DFT results

non-crystalline InGaZnO4 formed by cooling at 270 kelvin per picosecond, Ga atom (bonded to 4 O at 1.83 to 1.91 Å) (the higher in coupling of 2 such), pristine, quenched model 7 by HSE06 on r2SCAN geometries (remark: such values missed their lab check; a learned potential made the glass) => quadrupole coupling C_Q of ⁷¹Ga 20.8 MHz